LDA gives TaMo2WSe8 (Pmm2) (remark: doubtful: it includes the strain energy of another functional's geometry) an energy of mixing from TaW3Se8 and TaMo3Se8 in the Pmm2 structure of -1.005 meV/atom.